DFT results

1. wurtzite gallium(III) nitride, Re incorporated on the Ga sublattice (Re(Ga)), charge +3, spin 1/2, about Cs symmetry, nucleus: Ga with 4 N at 1.92 to 2.08 Å, 3.28 Å from the atom with the most spin, mean of 2 alike: r2SCAN on HSE06 geometries (remark: the isotropic part lacks core polarization; in a test radical the isotropic part was over 25% off the all-electron value) Fermi contact term for ⁶⁹Ga 53.4 MHz, anisotropic part (A∥ − a_iso)/2 of the ⁶⁹Ga hyperfine interaction 6.17 MHz